Calculated properties

When neutral V_{N} in Mo3Hf13N16 in Cmmm is calculated with r2SCAN, the net moment change per monovacancy (ΔM_vac) is 0.00 Bohr magnetons. When a neutral Al vacancy in Hf9Al8B12 in P-3m1 is calculated with r2SCAN, the net moment change per monovacancy (ΔM_vac) is 0.00 Bohr magnetons. When neutral V_{O} in Ca2Ge3O8 in C2/m is calculated with r2SCAN, the net moment change per monovacancy (ΔM_vac) is 0.00 Bohr magnetons. When a neutral V vacancy in Li3VO4 in Pmn21 is calculated with r2SCAN, the net moment change per monovacancy (ΔM_vac) is 1 Bohr magnetons. We ran r²SCAN+rVV10 on neutral V_{S} in ZrYbS3 in R-3 and found that its net moment change per monovacancy (ΔM_vac) is 0.00 Bohr magnetons. We ran r2SCAN on neutral V_{O} in ordered W0.5Mo0.5O3 in P-1 and found that its net moment change per monovacancy (ΔM_vac) is 0.00 Bohr magnetons. We ran r2SCAN on a neutral O vacancy in Th2Ir2O7 in Fd-3m and found that its net moment change per monovacancy (ΔM_vac) is 0.00 Bohr magnetons. When neutral V_{O} in KAlO4Te in Cmc2_1 is calculated with r2SCAN, the net moment change per monovacancy (ΔM_vac) is 0.00 Bohr magnetons. When neutral V_{N} in Zr16Li31N31 in Cm is calculated with r2SCAN, the net moment change per monovacancy (ΔM_vac) is 0.98 Bohr magnetons. When neutral V_{Se} in Hg2K4PoSe in R-3m is calculated with r²SCAN+rVV10, the net moment change per monovacancy (ΔM_vac) is 0.00 Bohr magnetons. When a neutral Mg vacancy in Mg2CdAs2 in Ibca is calculated with r2SCAN, the net moment change per monovacancy (ΔM_vac) is 0.23 Bohr magnetons. When neutral V_{O} in TaCoO4 in I4_1md is calculated with r2SCAN, the net moment change per monovacancy (ΔM_vac) is 0.00 Bohr magnetons. When a neutral Cd vacancy in Cd2ZnTe2Se in Cmc21 is calculated with r²SCAN+rVV10, the net moment change per monovacancy (ΔM_vac) is 0.00 Bohr magnetons. We ran r2SCAN on neutral V_{In} in Ta3HfIn3Ba5O18 in P2_1/m and found that its net moment change per monovacancy (ΔM_vac) is 1 Bohr magnetons. We ran r2SCAN on a neutral N vacancy in Sr3Al2N4 in Pnna and found that its net moment change per monovacancy (ΔM_vac) is 1 Bohr magnetons. When neutral V_{N} in Zn7CuGe8N16 in P1 is calculated with r2SCAN, the net moment change per monovacancy (ΔM_vac) is -1 Bohr magnetons. When neutral V_{O} in Ni3Zn2O8 in C2/m is calculated with r²SCAN+U, the net moment change per monovacancy (ΔM_vac) is 0.00 Bohr magnetons. When a neutral N vacancy in Zr4Zn2N in Fd-3m is calculated with r2SCAN, the net moment change per monovacancy (ΔM_vac) is 0.00 Bohr magnetons. We ran r2SCAN on neutral V_{Rh} in Rh11Gd5 in P3m1 and found that its net moment change per monovacancy (ΔM_vac) is 0.55 Bohr magnetons. When neutral V_{O} in Hf4Bi4Ba3K5O24 in P-43m is calculated with r2SCAN, the net moment change per monovacancy (ΔM_vac) is 0.00 Bohr magnetons. We ran r²SCAN+rVV10 on neutral V_{Se} in BiRbSe2 in R-3m and found that its net moment change per monovacancy (ΔM_vac) is 0.00 Bohr magnetons. We ran r²SCAN+rVV10 on neutral V_{S} in Cd2Ca3As2S2 in R-3m and found that its net moment change per monovacancy (ΔM_vac) is 0.00 Bohr magnetons. We ran r2SCAN on neutral V_{N} in TaZr2N3 in I4/mmm and found that its net moment change per monovacancy (ΔM_vac) is 0.00 Bohr magnetons. When a neutral Al vacancy in VAlB3 in P-3m1 is calculated with r2SCAN, the net moment change per monovacancy (ΔM_vac) is 0.00 Bohr magnetons.